Computed values

DD-RSH-CAM gives an interstitial F atom (F(i)) in c-In2O3 (remark: the guest may have taken a host atom's site) a distance from the F atom to its nearest neighbour, In (charge +1) of 2.23 Å.